{"compound": "bare (0001) face of Ru", "system": "one impact of a neutral 25 eV F atom, incident perpendicular to a 0 K slab, targeted 0.1 Å from the uppermost Ru atom, undeflected path passing 0.10 Å from a top Ru atom and 1.48 Å from one 2.0 Å below the top, at the instant of peak force on the projectile", "method": "r2SCAN", "remark": "not checked against measurements; one trajectory, not a mean", "potential energy referenced to the undisturbed surface and a distant projectile [eV]": 20.88}
{"compound": "orthorhombic RhSi", "space_group": "Pnma, no. 62", "system": "off-center N on the Rh site", "method": "r2SCAN + defect scattering theory", "remark": "not checked against measurements; only the initial slope, as a whole at.% may add far less; may depend on the cell's size", "orientationally averaged specific residual resistivity (dilute limit) [μΩ cm per at.%]": 219, "a-axis residual resistivity per atomic percent in the dilute limit [μΩ cm per at.%]": 471, "dilute-limit defect resistivity per at.% for current along b [μΩ cm per at.%]": 46.1, "c-axis residual resistivity per atomic percent in the dilute limit [μΩ cm per at.%]": 141}
{"compound": "gaseous CHClI2", "system": "name: chlorodiiodomethane", "method": "ωB97M-V//ωB97X-D3(BJ)", "remark": "not checked against measurements; spin-contaminated; not a one-electron transition, so may not be a spectrum's first strong band", "VDE (anion optimizes to a loose complex of fragments) [eV]": 3.36}
{"compound": "(110) surface of molybdenum with a 2×1 superstructure of oxygen in threefold hollows at half-monolayer coverage", "system": "surface Mo atom (bonded to O and 10 Mo, and to O of the adsorbate; 1.1 Å below the adsorbate-free surface's top heavy atom) beside intact adsorbed acetylacetone (enol), surface coverage 0.89 nm⁻²", "method": "r2SCAN+rVV10", "remark": "at best metastable, as a reacted form is lower", "bonded Mo–O distance [Å]": 2.05, "shortest Mo-Mo bond distance [Å]": 2.59, "maximum Mo–Mo bond length [Å]": 3.21, "Mo–O bond length to the adsorbate [Å]": 2.24}
{"compound": "antipolar Pbca-Hf0.5Zr0.5O2 with 6.25% of the host cations replaced by aluminum and 1.56% of the oxygen sites left vacant to compensate", "system": "film constrained in plane to the (111) net of the polar phase, biaxially strained by 0%, own lowest-energy orientation, alloy modeled by one Hf15Zr15Al2O63 SQS", "method": "r2SCAN+rVV10", "effective coordination number around O": 3.3, "average length of bonds to O [Å]": 2.117}
{"compound": "amorphous indium-zinc oxide (1:1 In:Zn)", "system": "In atom (bonded to 6 O at 2.09 to 2.38 Å), no defects, quench #2", "method": "HSE06 on r2SCAN geometries", "remark": "such values missed their lab check, which had only other elements; a learned potential made the glass", "C_Q(¹¹⁵In) [MHz]": 137}
{"compound": "gaseous TeMeBr", "system": "name: bromo(methyl)tellurium", "method": "PBE0-D3(BJ)//ωB97X-D3(BJ)", "remark": "not checked against measurements", "vertical ionisation energy (VIE) [eV]": 8.16, "AIE [eV]": 8.12, "vertical EA [eV]": 0.62, "adiabatic electron affinity [eV]": 1.62, "vertical detachment energy (VDE) of the anion [eV]": 2.51}
{"compound": "H_i in a-In-Ga-Zn-O (In:Ga:Zn = 3:1:2)", "system": "simulation cell of 168 atoms, sample ID 5, Fermi level at the conduction band bottom, energies vs. ½H2", "method": "HSE06 (relaxed in HSE06)", "remark": "a learned potential made the glass; not checked against measurements", "formation energy at the most stable site in charge state +1 [eV]": -1.11, "lowest formation energy over sites at charge -1, considering only hydride configurations at -1 [eV]": 0.93, "most-stable-site formation energy (charge -1, OH plus two adjacent trapped electrons) [eV]": 0.45}
{"compound": "cubic ZnS", "space_group": "F-43m, no. 216", "system": "I_S at the ISF on the (111) plane, defect charge of +1", "method": "r2SCAN", "Q_Bader(I), site nearest the fault plane [e]": -0.43, "distance between iodine and its closest atom, for I on the site nearest the fault plane [Å]": 2.731, "QTAIM charge of I at a site remote from the fault [e]": -0.43, "d_NN(I) far from the fault [Å]": 2.725}
{"compound": "the gas-phase dissociation MeC≡CMe → CH3CCCH2 + H", "system": "parent molecule: 2-butyne", "method": "PBE0-D3(BJ)//ωB97X-D3(BJ)", "remark": "not checked against measurements", "dissociation energy at 0 K [eV]": 3.63}
{"compound": "adsorbed NH3 on clean InP(110)", "system": "molecular adsorbate, areal density 0.68 nm⁻²", "method": "r2SCAN+rVV10", "shortest adsorbate–surface N–In distance [Å]": 2.33, "largest N-H bond length change, adsorbed minus free molecule [Å]": 0.009}
{"compound": "β-Si3N4(0001) with 6.0 NH2 and 6.0 NH per nm²", "system": "band of the Si-N stretch of NH bonded to Hf and Si (mixed with the motion of the slab's own bonds; one mode per cell) at the reacting site after the step N-H* + Hf(MeCp)2Me(OMe) → N-Hf(MeCp)2(OMe)* + CH4, 1.5 nm² cell", "method": "PBEsol", "remark": "not checked against measurements; the product may have lower forms", "I_IR per cell (E ⊥ surface) [km/mol]": 120}
{"compound": "GeCl2⁺ formation from gas-phase GeHCl2 (e⁻ + GeHCl2 → GeCl2⁺ + H + 2e⁻)", "method": "CCSD(T)//ωB97X-D3(BJ)", "remark": "not checked against measurements", "E_th (thermochemical, 0 K) [eV]": 11.45}
{"compound": "Si vacancy (V_Si) near the interface of a coherent Si0.5Ge0.5 film on Si(001)", "system": "depth 3.4 Å in Si (interface 1), site coordinated by 4 Si", "method": "TASK", "remark": "one site in one model; shallow levels aren't counted; the defect moves or rebonds away from this site", "preferred charge state in the p-type limit (Fermi level at the Si0.5Ge0.5 VBM) [e]": 0.00, "equilibrium charge state with E_F at the conduction band edge of Si0.5Ge0.5 [e]": -2}
{"compound": "amorphous Al2O3 with 7.2×10¹⁴ OH/cm²", "system": "reaction [C2H5O]* + MoO2Cl2 → Cl* + [C2H5O]MoO2Cl at a full inhibitor layer of ethanol (bound by EtOH + OH* → C2H5O* + H2O; 5.4 per nm²), less one molecule per cell,, cell footprint 1.11 nm²", "method": "r2SCAN+rVV10", "remark": "one patch of a glass that a learned potential made; the slab has a lower form", "d(Mo–O) of the reacting pair at the TS [Å]": 1.94, "d(Cl–Al) of the reacting pair at the TS [Å]": 2.43, "d(Mo–Cl) of the reacting pair at the TS [Å]": 2.61, "d(O–Al) of the reacting pair at the TS [Å]": 2.67}
{"compound": "hexagonal Ti", "space_group": "P63/mmc, no. 194", "system": "N(i) diffusion, ∥ [001], fastest axis", "method": "RPBE + harmonic transition-state theory on rescaled r2SCAN geometries and vibrations", "remark": "the same calculation in r2SCAN missed its lab check on diffusivities", "log10 of the diffusion coefficient in m²/s at 100 °C": -36.6, "log10 of the diffusion coefficient in m²/s at 400 °C": -22.9, "log10 of the diffusion coefficient in m²/s at 800 °C": -16.6, "diffusion activation energy Q (from the slope of the Arrhenius plot at 400 °C) [eV]": 2.28, "log₁₀ of the diffusivity prefactor in m²/s at 400 °C": -5.9}